First-principles data

* amorphous In2O3 containing an O_i defect, at a site where it rests at charge 0 as a peroxide ion, with O bonded to In at 2.24 Å, In at 2.37 Å, In at 2.47 Å, and O bonded to In at 2.28 Å, In at 2.29 Å, In at 2.31 Å, Fermi level at the conduction band minimum, against ½O2: DD-PBE0 (remark: a learned potential made the glass; not checked against measurements, and a related check on crystals missed; a single hole may be bound too weakly; one site in one model) ΔEf (charge -1) 0.23 eV
* S vacancy near the interface of amorphous HfO2 on single-layer MoS2, 1.5 Å into the monolayer MoS2 from interface 1, total charge +1, reaction: H in the S vacancy → the vacancy + H on a nearby anion: r2SCAN+rVV10 + harmonic transition-state theory (remark: one path at one site in one model; the products have a lower arrangement; only H's modes are counted; no tunnelling; not checked against measurements) H/D KIE for the reverse step at 125 °C 3.3, H/D KIE for the reverse step at 400 °C 2.2
* hydrogen-occupied oxygen vacancy (one H) in a-In-Ga-Zn-O, metal atomic ratio In:Ga:Zn = 1:3:2, +1 charge state, H–Zn and H–In bond lengths 1.68 and 2.05 Å, shortest H···O distance 2.76 Å: r2SCAN meta-GGA (remark: a learned potential made the glass; this method's wavenumbers just missed their lab check) wavenumber of the stiffest harmonic H mode 1340 cm⁻¹, Bader atomic charge of H -0.46 e
* gaseous ZrBr3, name: zirconium tribromide: r2SCAN-D4//ωB97X-D3(BJ) first vertical ionization energy 7.77 eV
* gaseous Ni(C2H4), name: (ethylene)nickel: PBE0-D3(BJ)//ωB97X-D3(BJ) (remark: not checked against measurements) first vertical ionization energy 6.64 eV, adiabatic ionisation potential (AIP) 6.49 eV, EA (vertical) 0.28 eV
* a free-standing (-101) film of 8 cation layers cut from monoclinic (P21/c) HfO2, with 4 H2O taken up on each face per 35 Å² cell: one-shot HSE06 on r2SCAN+rVV10 orbitals and geometries (remark: not checked against measurements; some molecules are loosely bound and turn easily; sensitive to the arrangement of H; the k-mesh can miss a band edge) Eea relative to the bulk conduction-band edge (mean of both sides) 1.08 eV
* a-SiO2 with a surface OH coverage of 4.1 per nm², reaction Ru(dmbd)(CO)3 → Ru(dmbd)(CO)2* + CO (Ru(dmbd)(CO)3 = tricarbonyl(2,3-dimethylbutadiene)ruthenium) at a full inhibitor layer of bis(dimethylamino)dimethylsilane (bound by SiMe2(NMe2)2 + H* → SiC4H12N* + C2H7N; 2.1 per nm²), 1.45 nm² surface unit cell, gas-phase pressure of 10 Pa: transition-state theory on optB88-vdW//r2SCAN+rVV10 (remark: not checked against measurements; one patch of a glass that a learned potential made; the slab has a lower form; with estimated vibrations) lg(r_net / s⁻¹) per site, competing pathways excluded, T = 150 °C -19.2, lg(r_net / s⁻¹) per site, competing pathways excluded, T = 250 °C -16.2, lg(r_net / s⁻¹) per site, competing pathways excluded, T = 350 °C -14.1
* dissociation of adsorbed cyclo[C(C(C)(CH3))CHCHC(CO)CHCH] into cyclo[C(C(C)(CH2))CHCHC(CO)CHCH]* and H* on Ru(10-11): rev-vdW-DF2 d(C–H) at the transition state for the bond being cleaved 1.44 Å, ν‡ (magnitude of the imaginary frequency, fixed slab) 799 cm⁻¹, net Bader charge of the adsorbate at the transition state -1.66 e, ΔE_ZPE‡ for the forward reaction -0.16 eV